Calculated properties

According to HSE06 ΔSCF on r²SCAN+rVV10 geometries, a surface Al atom (bonded to 3 O, and to Cl of the adsorbate; 0.5 Å above the adsorbate-free surface's top heavy atom) beside reacted SiH3Cl (split into SiH3 (on O) and Cl (on Al)) on clean (0001)-oriented α-Al2O3 surface (coverage 0.73 per nm²) (remark: its lab check passed, but had no case like this; its calibration, in a metal, may not carry over; other products may be lower) has a core-level Al 2p3/2 binding energy (from the vacuum level of the adsorbate-free surface, calibrated to one measured line) of 77.75 eV.